AuLi2Sn in F-43m, cubic by r²SCAN → reflectivity difference ΔR between polarisations at λ = 633 nm 0 points
NaCl-type terbium monosulfide by r²SCAN → reflectivity difference ΔR between polarisations at λ = 633 nm 0 points, CIELAB a* − b* -31.8
Bi5S7 in C2/m, monoclinic by r²SCAN → reflectivity difference ΔR between polarisations at λ = 633 nm 7 points, mean imaginary relative permittivity ε″ due to interband transitions in the 800–2500 nm range 7.5, average 700–1350 nm optical absorption per particle volume for a small spherical nanoparticle in water 5.4 μm² per μm³, average 400–700 nm optical absorption per particle volume for a small spherical nanoparticle in water 5.0 μm² per μm³
Hf7N8 in P-1, triclinic, wavelength: 633, thickness: 10 by r²SCAN → reflectivity difference ΔR between polarisations at λ = 633 nm 11 points
AgSe3Sn2 in P-3m1, trigonal by r²SCAN+rVV10 → reflectivity difference ΔR between polarisations at λ = 633 nm 6 points, CIELAB a* − b* 8.8
N4Ta3Ti in Pm-3m, cubic by r²SCAN → reflectivity difference ΔR between polarisations at λ = 633 nm 0 points, mean imaginary relative permittivity ε″ due to interband transitions in the 800–2500 nm range 9.7, average 700–1350 nm optical absorption per particle volume for a small spherical nanoparticle in water 0.62 μm² per μm³, average 400–700 nm optical absorption per particle volume for a small spherical nanoparticle in water 13.7 μm² per μm³
cubic zirconium nitride by r²SCAN → reflectivity difference ΔR between polarisations at λ = 633 nm 0 points, mean imaginary relative permittivity ε″ due to interband transitions in the 800–2500 nm range 0.488, average 700–1350 nm optical absorption per particle volume for a small spherical nanoparticle in water 0.5 μm² per μm³, average 400–700 nm optical absorption per particle volume for a small spherical nanoparticle in water 70.2 μm² per μm³
Al3Se4 in P-43m, cubic, wavelength: 633, thickness: 10 by PBEsol → reflectivity difference ΔR between polarisations at λ = 633 nm 0 points, average 400–700 nm optical absorption per particle volume for a small spherical nanoparticle in water 2.8 μm² per μm³, average 700–1350 nm optical absorption per particle volume for a small spherical nanoparticle in water 31.6 μm² per μm³, mean imaginary relative permittivity ε″ due to interband transitions in the 800–2500 nm range 4.8
AsIn4Se3 in I4/mmm, tetragonal by r²SCAN+rVV10 → reflectivity difference ΔR between polarisations at λ = 633 nm 6 points, CIELAB a* − b* 15.2
Al4C5Ta2 in R-3m, rhombohedral by r²SCAN → reflectivity difference ΔR between polarisations at λ = 633 nm 19 points
S5Y4 in I4/m, tetragonal, wavelength: 633, thickness: 10 by r²SCAN → reflectivity difference ΔR between polarisations at λ = 633 nm 25 points, average 400–700 nm optical absorption per particle volume for a small spherical nanoparticle in water 14.2 μm² per μm³, average 700–1350 nm optical absorption per particle volume for a small spherical nanoparticle in water 27.7 μm² per μm³, mean imaginary relative permittivity ε″ due to interband transitions in the 800–2500 nm range 5.3
Sc2TiN3 in I4/mmm by r²SCAN → reflectivity difference ΔR between polarisations at λ = 633 nm 1 points, mean imaginary relative permittivity ε″ due to interband transitions in the 800–2500 nm range 0.78, average 700–1350 nm optical absorption per particle volume for a small spherical nanoparticle in water 24.3 μm² per μm³, average 400–700 nm optical absorption per particle volume for a small spherical nanoparticle in water 9.2 μm² per μm³